First-principles data

1. Cu$_{2}$HgSiTe$_{3}$S in #8: PBEsol formation energy from the elements -0.15 eV atom⁻¹
2. defect chalcopyrite HgAl$_{2}$S$_{4}$, Ge atom occupying an Al lattice site (Ge$_{Al}$) (site 2 of 2), 1/16 substitution: TPSSh calculated width of the largest electronic gap close to E$_{F}$ 2.011 eV, calculated HOMO-LUMO gap 0.698 eV, net spin magnetisation per cell 1 μ_B, largest on-site spin moment 0.173 μ_B
3. MnGaAl in #131: PBEsol+DMFT maximum long-time d-shell magnetic moment in the paramagnetic phase 1.413 μ_B, largest unscreened (instantaneous) d-shell local moment 2.340 μ_B
4. (10$\bar{1}$1) Pt$_{2}$Ag$_{3}$ surface in #166, film thickness 9.6 Å: HSE06 work function φ 4.70 eV
5. V8Au in I4/mmm, (101) surface, 8.7 Å film: PBEsol electronic density of states near the Fermi level (within about 0.2 eV) 1.411 states/eV per atom
6. MgY2S3 in P-3m1, neutral S vacancy (next to 3 Mg and 3 Y), 24-atom cell, from the pure elements: TM (remark: doubtful: it includes the strain energy of another functional's geometry) formation enthalpy 4.42 eV
7. cubic perovskite strontium ferrate(IV), Ba atom occupying a Sr lattice site (Ba$_{Sr}$), 1/7 substitution: r2SCAN+rVV10 electronic density of states near the Fermi level (within about 0.4 eV) 0.161 states/eV per atom, spin polarization near the Fermi level 16.06 %, net spin magnetisation per cell 27.55 μ_B, largest on-site spin moment 3.357 μ_B
8. Ti$_{6}$N$_{2}$O in #162, neutral Ti vacancy (V$_{Ti}$), 27 atoms per supercell: PBEsol electronic density of states near the Fermi level (within about 0.4 eV) 0.764 states/eV per atom
9. TaMo in I4/mmm, (110) surface, 11.2 Å film: PBEsol work function φ 4.12 eV
10. LaRh2GaGe in I4mm, Al substituting for Ga, 1 in 5: HSE06 ΔE$_{sub}$ -0.19 eV
11. Co$_{3}$Ni$_{3}$In$_{2}$ in #69: SevenNet-0 (machine-learned potential) formation energy from the elements 0.08 eV atom⁻¹
12. Sc$_{4}$In$_{3}$N$_{7}$ in #44, neutral In on the Sc site (In$_{Sc}$) (site 2 of 4), 28 atoms per supercell: r2SCAN0 calculated width of the largest electronic gap close to E$_{F}$ 3.353 eV, calculated HOMO-LUMO gap 3.353 eV
13. Sn$_{5}$SiN$_{8}$ in #166: r²SCAN CBM effective mass 0.14 m0
14. MgHgS$_{2}$ in #33: r2SCAN+SOC (remark: doubtful: it includes the strain energy of another functional's geometry) formation energy from the elements -0.96 eV atom⁻¹
15. delta-elemental chromium, substitutional Pd impurity (Pd$_{Cr}$) (12-fold site), 1/32 substitution: HSE06 electronic density of states near the Fermi level (within about 0.4 eV) 0.465 states/eV per atom
16. ScMoC2, (11-20) film, about 8 Å thick (on the ordered crystal's own axes), with Hf for the outermost Sc: PBEsol work function φ 3.98 eV